DFT results

Within PET-MAD-S 1.6 (machine-learned potential), WMo2Si6 (space group C222) ((001) in-plane biaxial strain of -1.5%) is found to have an E_strained − E_unstrained of 7.266 meV per atom and an average in-plane stress (tensile positive) of -6.178 GPa. Janus SnSSe (space group P3m1) (-0.75% biaxial strain in the (0001) plane) was studied in LDA, where its E_strained − E_unstrained equals 1.203 meV per atom and its average in-plane stress (tensile positive) equals -1.045 GPa. Within PET-OMat-S (machine-learned potential), CoPt2PdSi4 (space group Pm) ((100) in-plane biaxial strain of +1%) is found to have an E_strained − E_unstrained of 2.119 meV per atom and an average in-plane stress (tensile positive) of 2.379 GPa. Mn2FeNi9 (space group Cmmm) ((001) in-plane biaxial strain of +2%) was studied in MACE-MPA-0 (machine-learned potential), where its E_strained − E_unstrained equals 7.459 meV per atom and its average in-plane stress (tensile positive) equals 4.983 GPa. ZnSc2O4 spinel ((001)-plane biaxial strain: +2%, cell clamped out of plane) was studied in rigid-ion Morse (force field), where its E_strained − E_unstrained equals 10.40 meV per atom and its average in-plane stress (tensile positive) equals 6.683 GPa. MgZn2O3 (space group Cmc21) ((001) in-plane biaxial strain of -1.5%) was studied in rigid-ion Morse (force field), where its E_strained − E_unstrained equals 2.941 meV per atom and its average in-plane stress (tensile positive) equals -2.751 GPa. SnSi2O6 (space group C222) (+2.4% [010] uniaxial strain, lateral dimensions fixed) was studied in MACE-MPA-0 (machine-learned potential), where its E_strained − E_unstrained equals 3.316 meV per atom and its applied uniaxial stress (σ > 0 for tension) equals 2.720 GPa. RuPdGe (space group P4/nmm) (+1.5% biaxial strain in the (001) plane) was studied in PET-OMat-S (machine-learned potential), where its E_strained − E_unstrained equals 2.901 meV per atom and its average in-plane stress (tensile positive) equals 1.901 GPa. rhombohedral Sb ((10-10) in-plane biaxial strain of -2.25%) was studied in PET-OMat-S (machine-learned potential), where its E_strained − E_unstrained equals 5.252 meV per atom and its average in-plane stress (tensile positive) equals -1.282 GPa. Within SevenNet-0 (machine-learned potential), an atomically thin sheet of MoSeTe (+3% in-plane biaxial strain) is found to have an E_strained − E_unstrained of 19.17 meV per atom and a mean in-plane 2D stress (positive = tensile) of 2.825 N/m. Within rigid-ion Morse (force field), ordered Zr0.5Ti0.5O2 (space group Cm) ((010) in-plane biaxial strain of -2.4%) is found to have an E_strained − E_unstrained of 19.38 meV per atom and an average in-plane stress (tensile positive) of -9.888 GPa. Within PBEsol, ScGaO3 (space group R3c) (uniaxial strain ε = -2% along [0001]) is found to have an E_strained − E_unstrained of 2.761 meV per atom and an applied uniaxial stress (σ > 0 for tension) of -3.874 GPa. Within PET-OMAD-S (machine-learned potential), ordered W0.5Mo0.5GeSi (space group Cm) ((010) in-plane biaxial strain of +1.2%) is found to have an E_strained − E_unstrained of 5.217 meV per atom and an average in-plane stress (tensile positive) of 4.800 GPa. zinc-blende CdTe (space group F-43m) (-1% biaxial strain in the (001) plane) was studied in SevenNet-0 (machine-learned potential), where its E_strained − E_unstrained equals 0.690 meV per atom and its average in-plane stress (tensile positive) equals -0.306 GPa. In2PbP2 (space group Cmcm) (uniaxial strain ε = -1.6% along [100]) was studied in PET-OMat-S (machine-learned potential), where its E_strained − E_unstrained equals 1.809 meV per atom and its applied uniaxial stress (σ > 0 for tension) equals -1.391 GPa. RuCoNiSi6 (space group P3m1) ((0001) in-plane biaxial strain of +0.75%) was studied in MACE-MPA-0 (machine-learned potential), where its E_strained − E_unstrained equals 0.919 meV per atom and its average in-plane stress (tensile positive) equals 1.420 GPa. Within MACE-MPA-0 (machine-learned potential), CrAl5 (space group P6322) ((0001) in-plane biaxial strain of -0.75%) is found to have an E_strained − E_unstrained of 0.978 meV per atom and an average in-plane stress (tensile positive) of -1.461 GPa. Within PET-OMAD-S+D3(BJ) (machine-learned potential), ZrSi3O8 (space group P-4m2) ((001)-plane biaxial strain: +3%, cell clamped out of plane) is found to have an E_strained − E_unstrained of 26.59 meV per atom and an average in-plane stress (tensile positive) of 6.772 GPa. Zn2NBr (space group Pnma) ((100) in-plane biaxial strain of +2.4%) was studied in PBE, where its E_strained − E_unstrained equals 6.055 meV per atom and its average in-plane stress (tensile positive) equals 2.129 GPa. Within r2SCAN, Li2RhAl (space group F-43m) (uniaxial strain ε = +3.6% along [110]) (remark: doubtful) is found to have an E_strained − E_unstrained of 6.573 meV per atom. ScGe2SbTe5 (space group P3m1) (+1% [1-100] uniaxial strain, lateral dimensions fixed) was studied in rev-vdW-DF2, where its E_strained − E_unstrained equals 0.684 meV per atom and its applied uniaxial stress (σ > 0 for tension) equals 0.797 GPa. CuAl2 (space group I4/mmm) ((001) in-plane biaxial strain of -1.2%) was studied in EAM (force field), where its E_strained − E_unstrained equals 2.210 meV per atom and its average in-plane stress (tensile positive) equals -2.246 GPa. Mg4PbSiO8 (space group F-43m) ((111) in-plane biaxial strain of +1%) was studied in PBEsol, where its E_strained − E_unstrained equals 1.669 meV per atom and its average in-plane stress (tensile positive) equals 2.728 GPa. Within MACE-MPA-0 (machine-learned potential), WB4 (space group Immm) (-1.5% biaxial strain in the (001) plane) is found to have an E_strained − E_unstrained of 4.860 meV per atom and an average in-plane stress (tensile positive) of -6.096 GPa.